At the r2SCAN level, ordered EuSe0.5Te0.5 (Pmmn, #59) shows a magnetic moment of 3.50 μB per atom.

According to PBEsol, CaTaVO6 (Cm, #8) has a formation energy of -2.79 eV per atom.

According to r2SCAN, Ag3Tl2BiO6 (C2/m, #12) (-0.8% biaxial strain in the (100) plane) has a volume of 16.9 Å³ per atom.

According to optPBE-vdW, CaAl2C2 (P-3m1, #164) (at 8 GPa) has a volume of 12.4 Å³ per atom.

At the HSE06 level, BaLaGa2O6 (Fm-3m, #225) shows a lowest optical phonon at the zone centre (negative if imaginary) of -141.0 cm⁻¹.

According to HSE06, 1:2 ordered perovskite barium magnesium tantalate has a density of 7.642 g/cm³, a mean distance to the nearest neighbour of 2.160 Å, a lattice constant a of 5.773 Å, a lattice constant c of 7.094 Å and a mean distance from the Mg site to its 6 nearest neighbours of 2.126 Å. When it is measured, the density is 7.637 g/cm³ (perovskite, theoretical density from lattice constants) and a = 5.773, c = 7.094 Å (hexagonal perovskite, B-site ordered, ceramic, powder XRD).

At the r2SCAN level, CuAlGaS3Br (Cm) shows a mean electronic relative permittivity of 5.378 and a long-wavelength refractive index (mean over directions) of 2.319.

At the Hartree-Fock level, KNa2Cu3P2 (R-3m, #166) shows a volume of 23.4 Å³ per atom.

At the r2SCAN+SOC level, Ti2TaMo2 (R-3m, #166) shows a volume of 16.4 Å³ per atom.

At the LAK level, Ba2MgTe2I2 (I4/mmm, #139) shows an electron effective mass of 0.34 electron masses.

According to BLYP, Mg2Cd3S3Se2 (R3m, #160) (+3% biaxial strain in the (0001) plane) has a volume of 28.3 Å³ per atom.

According to HSE12s, Y2Ni2Te (P-6m2, #187) has a computed band gap of 0.00 eV.